Calculated properties

amorphous-phase InGaZnO4, In atom (neighbours O at 2.03, 2.10, 2.13, 2.13 and 2.30 Å; nearest metal Ga at 2.89 Å; 2.46 Å from the defect) at interstitial H (charge +1; as a hydroxyl; nearest metals In at 2.5 Å, Ga at 2.5 Å, Zn at 2.5 Å, In at 2.5 Å and In at 3.0 Å) / LAK ΔSCF on r2SCAN geometries (remark: not checked against measurements; a learned potential made the glass; without the cell's charged background, about 0.2 eV higher per unit of positive charge) / In 3d XPS binding energy shift vs. the mean over In atoms in the defect-free film 0.24 eV
bixbyite In2O3 (Ia-3), Si on In's site, charge +1, on the In site with 6 O at 2.18 Å, atom: In with 6 O at 2.11 to 2.31 Å, 3.3 Å from the defect / HSE06 ΔSCF on r2SCAN geometries (remark: such values missed their lab check, which had only other elements) / In 3d core-level shift relative to the same site in the perfect crystal 0.47 eV / ΔEB(In 3d) relative to the perfect-crystal In site average 0.48 eV
non-crystalline In-Zn oxide of metal composition In:Zn = 1:5, In atom (with a share of the trapped electrons; neighbours O at 2.19, 2.20, 2.23 and 2.28 Å; nearest metal Zn at 2.91 Å; 1.93 Å from the defect) at an O vacancy (charge 0; the missing O was bonded to 3 In; nearest metals In at 1.8 Å, In at 1.9 Å, In at 2.3 Å, Zn at 3.1 Å and Zn at 3.2 Å) / LAK ΔSCF on r2SCAN geometries (remark: not checked against measurements; a learned potential made the glass) / In 3d XPS binding energy shift vs. the mean over In atoms in the defect-free film 0.05 eV
non-crystalline In-Ga oxide of metal composition In:Ga = 1:1, In atom (neighbours O at 2.01, 2.11, 2.14, 2.16, 2.29 and 2.45 Å; nearest metal Ga at 3.10 Å; 2.45 Å from the defect) at an O vacancy (charge +2; the missing O was bonded to 1 In and 2 Ga; nearest metals Ga at 1.9 Å, In at 2.5 Å, Ga at 2.7 Å, In at 3.4 Å and Ga at 3.5 Å) / HSE06 ΔSCF on r2SCAN geometries (remark: not checked against measurements; a learned potential made the glass; includes a lasting rearrangement of the glass; without the cell's charged background, about 0.2 eV higher per unit of positive charge) / In 3d XPS binding energy shift vs. the mean over In atoms in the defect-free film 0.16 eV
a-In–Ga–Zn–O with cation ratio In:Ga:Zn = 2:1:2, In atom (with a share of the trapped electrons; neighbours O at 2.11, 2.18, 2.34 and 2.39 Å; nearest metal Ga at 2.70 Å; 2.01 Å from the defect) at an O vacancy (charge 0; the missing O was bonded to 3 In and 1 Ga; nearest metals Ga at 1.8 Å, In at 2.0 Å, In at 2.4 Å, In at 2.5 Å and Ga at 3.5 Å) / r2SCAN ΔSCF (remark: not checked against measurements; a learned potential made the glass) / In 3d XPS binding energy shift vs. the mean over In atoms in the defect-free film -0.19 eV
non-crystalline In-Zn oxide of metal composition In:Zn = 1:1, In atom (neighbours O at 2.15, 2.20, 2.21, 2.22, 2.36 and 2.39 Å; nearest metal In at 3.23 Å), pristine, quenched model 1 / LAK ΔSCF on r2SCAN geometries (remark: not checked against measurements; a learned potential made the glass) / In 3d XPS binding energy shift vs. the mean over In atoms in the defect-free film 0.44 eV
a-In–Ga–Zn–O with cation ratio In:Ga:Zn = 5:1:3, In atom (neighbours O at 2.05, 2.10, 2.10, 2.15 and 2.17 Å; nearest metal Ga at 3.00 Å), pristine, quenched model 3 / HSE06 ΔSCF on r2SCAN geometries (remark: not checked against measurements; a learned potential made the glass) / In 3d XPS binding energy shift vs. the mean over In atoms in the defect-free film -0.15 eV
a-In–Ga–Zn–O with cation ratio In:Ga:Zn = 4:2:3, In atom (with a share of the trapped electrons; neighbours O at 2.09, 2.11, 2.16 and 2.30 Å; nearest metal In at 2.80 Å; 2.07 Å from the defect) at an O vacancy holding one H (charge -1; as H on metal; the missing O was bonded to 2 In and 1 Zn; nearest metals In at 1.7 Å, In at 2.1 Å, Zn at 2.1 Å, In at 3.4 Å and In at 3.5 Å) / HSE06 ΔSCF on r2SCAN geometries (remark: not checked against measurements; a learned potential made the glass; metals trap two of the electrons, and in HSE06 such forms are almost never as stable as charge +1; without the cell's charged background, about 0.2 eV higher per unit of positive charge) / In 3d XPS binding energy shift vs. the mean over In atoms in the defect-free film -0.34 eV
ZB indium monophosphide, In interstitial (In_{i}), charge +3, atom: In with 4 P at 2.58 Å and 6 In at 3.17 Å, part of the defect / HSE06 ΔSCF on r2SCAN geometries (remark: such values missed their lab check, which had only other elements; one k-point can split like atoms by about 0.3 eV) / In 3d core-level shift relative to the perfect crystal 1.62 eV
a-In–Ga–Zn–O with cation ratio In:Ga:Zn = 3:2:1, In atom (with a share of the trapped electrons; neighbours O at 2.10, 2.27, 2.30, 2.39 and 2.47 Å; nearest metal In at 2.89 Å; 2.82 Å from the defect) at interstitial H (charge -1; as a hydroxyl; nearest metals Ga at 2.3 Å, Zn at 2.5 Å, Ga at 2.6 Å, In at 2.8 Å and In at 2.8 Å) / r2SCAN ΔSCF (remark: not checked against measurements; a learned potential made the glass; metals trap two of the electrons, and in HSE06 such forms are almost never as stable as charge +1; includes a lasting rearrangement of the glass; without the cell's charged background, about 0.2 eV higher per unit of positive charge) / In 3d XPS binding energy shift vs. the mean over In atoms in the defect-free film -0.15 eV
Al2O3 on cation-terminated In0.5Ga0.5As(001), In atom (bonded to 3 As at 2.68 to 2.75 Å and 1 In at 3.07 Å; 2.1 Å from the defect's centre; 6.8 Å into the In0.5Ga0.5As from the interface) at an As vacancy (charge +1; 7.9 Å into the In0.5Ga0.5As from the interface) in a stack / PBEsol ΔSCF on HSE06 geometries (remark: atoms' shifts narrowly missed their lab check; one small model of the interface; the alloy is an ordered stand-in) / In 3d binding energy minus its average over interior sites of the In0.5Ga0.5As without the defect 0.11 eV / initial-state In 3d CLS vs. the mean line of the defect-free In0.5Ga0.5As interior 0.23 eV / In 3d final-state shift vs. the average peak position in the interior of the pristine In0.5Ga0.5As -0.12 eV
a-In–Ga–Zn–O with cation ratio In:Ga:Zn = 1:2:1, In atom (with a share of the trapped electrons; neighbours O at 2.16, 2.23, 2.32 and 2.35 Å; nearest metal Ga at 2.79 Å; 4.42 Å from the defect) at interstitial H (charge -1; as a hydroxyl; nearest metals Zn at 2.5 Å, Zn at 2.5 Å, Zn at 2.5 Å, Ga at 3.2 Å and Ga at 3.2 Å) / LAK ΔSCF on r2SCAN geometries (remark: not checked against measurements; a learned potential made the glass; metals trap two of the electrons, and in HSE06 such forms are almost never as stable as charge +1; includes a lasting rearrangement of the glass; without the cell's charged background, about 0.2 eV higher per unit of positive charge) / In 3d XPS binding energy shift vs. the mean over In atoms in the defect-free film -0.34 eV
a-In–Ga–Zn–O with cation ratio In:Ga:Zn = 3:1:2, In atom (with a share of the trapped electrons; neighbours O at 2.23, 2.25, 2.28 and 2.30 Å; nearest metal Zn at 3.10 Å; 1.66 Å from the defect) at an O vacancy holding one H (charge -1; as H on metal; the missing O was bonded to 3 In and 1 Zn; nearest metals In at 1.7 Å, In at 2.1 Å, In at 2.5 Å, In at 2.7 Å and Zn at 3.7 Å) / r2SCAN ΔSCF (remark: not checked against measurements; a learned potential made the glass; it may ionize in a larger cell; metals trap two of the electrons, and in HSE06 such forms are almost never as stable as charge +1; without the cell's charged background, about 0.2 eV higher per unit of positive charge) / In 3d XPS binding energy shift vs. the mean over In atoms in the defect-free film -0.45 eV
a-In–Ga–Zn–O with cation ratio In:Ga:Zn = 2:2:1, In atom (neighbours O at 2.13, 2.13, 2.14 and 2.22 Å; H at 1.75 Å; nearest metal In at 3.31 Å; 1.75 Å from the defect) at interstitial H (charge -1; as H on metal; nearest metals In at 1.8 Å, Ga at 2.7 Å, In at 2.9 Å, Ga at 3.3 Å and Ga at 3.7 Å) / r2SCAN ΔSCF (remark: not checked against measurements; a learned potential made the glass; usually not the lowest form at this charge; includes a lasting rearrangement of the glass; without the cell's charged background, about 0.2 eV higher per unit of positive charge) / In 3d XPS binding energy shift vs. the mean over In atoms in the defect-free film -0.62 eV
amorphous In-Ga-Zn oxide (In:Ga:Zn = 10:1:1), In atom (with a share of the trapped electrons; neighbours O at 2.17, 2.19, 2.20 and 2.39 Å; nearest metal In at 2.97 Å; 1.95 Å from the defect) at an O vacancy holding one H (charge -1; as H on metal; the missing O was bonded to 3 In and 1 Zn; nearest metals In at 1.7 Å, In at 2.0 Å, In at 2.3 Å, In at 3.5 Å and In at 3.9 Å) / r2SCAN ΔSCF (remark: not checked against measurements; a learned potential made the glass; it may ionize in a larger cell; metals trap two of the electrons, and in HSE06 such forms are almost never as stable as charge +1; without the cell's charged background, about 0.2 eV higher per unit of positive charge) / In 3d XPS binding energy shift vs. the mean over In atoms in the defect-free film -0.66 eV
a-In–Ga–Zn–O with cation ratio In:Ga:Zn = 3:1:1, In atom (with a share of the trapped electrons; neighbours O at 2.12, 2.23, 2.25 and 2.28 Å; H at 2.03 Å; nearest metal Ga at 2.76 Å; 1.98 Å from the defect) at an O vacancy holding one H (charge -1; as H on metal; the missing O was bonded to 3 In and 1 Ga; nearest metals Ga at 1.4 Å, In at 2.0 Å, In at 2.5 Å, In at 3.6 Å and Ga at 3.9 Å) / HSE06 ΔSCF on r2SCAN geometries (remark: not checked against measurements; a learned potential made the glass; metals trap two of the electrons, and in HSE06 such forms are almost never as stable as charge +1; without the cell's charged background, about 0.2 eV higher per unit of positive charge) / In 3d XPS binding energy shift vs. the mean over In atoms in the defect-free film -0.24 eV